Computed values

1. Sc2NiSi3 (Fmmm): r²SCAN Sc 3d partial density of states at the Fermi level per eV per Sc atom 0.81, Ni 3d partial density of states at the Fermi level per eV per Ni atom 0.38, Si 3p partial density of states at the Fermi level per eV per Si atom 0.14
2. triclinic NaTl₂CuF₈ (sodium thallium copper fluoride) (P1̄): r²SCAN+U Tl 6s partial density of states at the Fermi level per eV per Tl atom 0.32, Tl 6p partial density of states at the Fermi level per eV per Tl atom 0.025, Cu 3d partial density of states at the Fermi level per eV per Cu atom 0.13, F 2p partial density of states at the Fermi level per eV per F atom 0.051
3. MgWRh2 (P4/mmm): r²SCAN W 5d partial density of states at the Fermi level per eV per W atom 0.85, Rh 4d partial density of states at the Fermi level per eV per Rh atom 0.46
4. hexagonal intermetallic HfZrAl (P6₃/mmc): r²SCAN Hf 5d partial density of states at the Fermi level per eV per Hf atom 0.95, Zr 4d partial density of states at the Fermi level per eV per Zr atom 1.24, Al 3p partial density of states at the Fermi level per eV per Al atom 0.21
5. Sc2SiAs (Cmcm): r²SCAN Sc 3d partial density of states at the Fermi level per eV per Sc atom 0.44, Si 3p partial density of states at the Fermi level per eV per Si atom 0.19, As 4s partial density of states at the Fermi level per eV per As atom 0.001, As 4p partial density of states at the Fermi level per eV per As atom 0.059
6. Ba2AuZn6Al (C2/m): r²SCAN Ba 5d partial density of states at the Fermi level per eV per Ba atom 0.73, Au 5d partial density of states at the Fermi level per eV per Au atom 0.065, Zn 3d partial density of states at the Fermi level per eV per Zn atom 0.007, Al 3p partial density of states at the Fermi level per eV per Al atom 0.44
7. Pd2Pt3Ga8 (Cmmm): r²SCAN Pd 4d partial density of states at the Fermi level per eV per Pd atom 0.23, Pt 5d partial density of states at the Fermi level per eV per Pt atom 0.25, Ga 4s partial density of states at the Fermi level per eV per Ga atom 0.15, Ga 4p partial density of states at the Fermi level per eV per Ga atom 0.25
8. Ca2CuN2 (I4/mmm): r²SCAN Ca 3d partial density of states at the Fermi level per eV per Ca atom 0.19, Cu 3d partial density of states at the Fermi level per eV per Cu atom 0.61, N 2p partial density of states at the Fermi level per eV per N atom 0.78